Computed values

wurtzite AlN (P63mc), Cl on N's site, in its lowest form at each charge
functional: DFT-r2SCAN
remark: not checked against measurements
relaxation volume (charge +1, Fermi level at the valence band top): 14.2 Å³
relaxation volume (charge +1, Fermi level at the conduction band bottom): 21.0 Å³
slope of the formation energy with tensile biaxial strain in the (001) plane (charge +1, Fermi level at the valence band top): -164 meV/%
slope of the formation energy with tensile strain under uniaxial stress along [100] (charge +1, Fermi level at the valence band top, minimum over orientations): -65 meV/%
slope of the formation energy with tensile strain under uniaxial stress along [100] (charge +1, Fermi level at the valence band top, maximum over orientations): -45 meV/%

the gas-phase dissociative electron attachment e⁻ + CH2FCH2F → CH2FCHF + H⁻, parent molecule: 1,2-difluoroethane
functional: ωB97M-V//ωB97X-D3(BJ)
remark: not checked against measurements
thermochemical threshold energy at 0 K: 3.42 eV

H_O (one H on an O site) in amorphous In-Ga-Zn oxide with In:Ga:Zn = 2:3:1
functional: DD-PBE0
remark: a learned potential made the glass; not checked against measurements
standard deviation over sites of the reaction energy per H of filling the vacancy from H2 gas (charge 0 when empty and +1 when filled, Fermi level at the conduction band minimum): 0.41 eV
standard deviation over sites of the reaction energy per H of filling the vacancy from H2 gas (charge +2 when empty and +1 when filled, Fermi level at the conduction band minimum): 0.56 eV

Ag3Ga8Y3 (Immm), r2SCAN structure, axes a < b < c
functional: r2SCAN + spin-orbit coupling
mean Fermi velocity: 6.08 ×10⁵ m/s